Simulation summary

| crystal | system | method | remark | result |
|---|---|---|---|---|
| amorphous In-Zn mixed oxide with a molar In-to-Zn ratio of 5:1 | In atom (bonded to 5 O; 3.82 Å from the defect) at an O vacancy (charge +2; the missing O was bonded to 1 In and 2 Zn; nearest metals Zn at 2.0 Å, Zn at 2.1 Å, In at 2.3 Å, Zn at 3.2 Å and In at 3.6 Å) | HSE06 on r²SCAN geometries | such values missed their lab check, which had only other elements; a learned potential made the glass | quadrupole coupling C_Q of ¹¹⁵In -185 MHz |
| In-Ga-Zn oxide (amorphous, 10:1:1 metal atomic ratio) | In atom (with a share of the trapped electrons; neighbours O at 2.16, 2.17, 2.25, 2.30 and 2.39 Å; nearest metal In at 2.89 Å; 4.62 Å from the defect) at interstitial H (charge -1; as a hydroxyl; nearest metals Ga at 2.5 Å, In at 2.7 Å, In at 2.9 Å, In at 2.9 Å and In at 2.9 Å) | r²SCAN | such values missed their lab check, which had only other elements; a learned potential made the glass; metals trap two of the electrons, and in HSE06 such forms are almost never as stable as charge +1 | quadrupole coupling C_Q of ¹¹⁵In 153 MHz; field-gradient asymmetry η 0.62 |